DFT results

| Crystal | Space group | System | Method | Remark | Result |
|---|---|---|---|---|---|
| NiSi | Pnma | (100) surface, MnP-type structure, axes b < a < c, 15.3 Å slab, relaxed in the 1×1 cell, cut between atomic planes 0.73 Å apart, with Si outermost on both sides, for the Ni atom 0.81 Å below the outermost atom | r²SCAN | may depend on the slab's thickness | outward displacement from the bulk site -0.03 Å; lateral displacement from the bulk site 0.07 Å; Bader charge -0.60 e; shortest Ni-Si distance 2.215 Å |
| hafnium disilicide (HfSi2) | Cmcm | (100)-oriented surface, C49 phase with c < a < b, 16.5 Å-thick slab relaxed in a 1×1 cell, cleaved so that one atomic plane's atoms go partly to each side, 1 Hf and 1 Si per cell on top of one surface and 1 Hf and 3 Si per cell on the other, surface with 1 Hf and 3 Si per cell on top, Si atom at a depth of 0.95 Å from the outermost atom | r²SCAN | r2SCAN probably overstates the clean faces' magnetism | outward displacement from the bulk site -0.05 Å; lateral displacement from the bulk site 0.04 Å; Bader charge -0.65 e; shortest Si-Si distance 2.362 Å; atomic magnetic moment 0.00 μB |